| crystal | space group | case | theory | quadrupole coupling eQVzz/h of ¹¹⁵In [MHz] | net spin on the atom (in its Voronoi cell) [electrons] |
|---|---|---|---|---|---|
| indium gallium zinc oxide (InGaZnO4) | P2/m, No. 10 | (F_i + F_O) complex, Ga and Zn ordered in rows, charge +1, spin 1/2, on the O site with 2 Ga and 2 Zn at a mean 1.99 Å, about C1 symmetry, nucleus: In with 6 O at 2.16 to 2.23 Å, 5.15 Å from the atom with the most spin | PBEsol on HSE06 geometries | 182 | -0.001 |